Simulation summary

Task: estimate the r2SCAN+rVV10//rev-vdW-DF2 result for Ru(CH3)Cl(CO)3 adsorbed on Ru(0001) (remark: the same calculation in rev-vdW-DF2 missed its lab check).
Answer: formation energy referenced to solid Ru and gas-phase CH<sub>4</sub>, H<sub>2</sub>O, HCl and H<sub>2</sub> 3.15 eV

Task: estimate the DD-PBE0 result for a single O<sub>2</sub> molecule in an interstitial position in amorphous InGaZnO<sub>4</sub> cooled from the melt at 3 K/ps (averaged over sites adjacent to voids, E<sub>F</sub> at the CBM, relative to O<sub>2</sub> gas) (remark: a learned potential made the glass; not checked against measurements, and a related check on crystals missed; without dispersion).
Answer: E<sub>f</sub> (q = 0) 1.12 eV, E<sub>f</sub> (q = -1) 0.06 eV and E<sub>f</sub> (q = -2) -0.77 eV

Q: What does rev-vdW-DF2 give for atomic H adsorbed on Mo(110) precovered with 11.4 O per nm² (1.75 nm² cell) (remark: this method missed its lab check on clean surfaces; the layer has a lower arrangement that the search missed)?
A: The reaction energy of formation from gaseous H<sub>2</sub> is -0.43 eV.